Computed values

With r2SCAN+rVV10, we obtain for a (110) slab of MoCoGa (space group I4mm, No. 107) (13.7 Å film) a work function of 4.6 eV.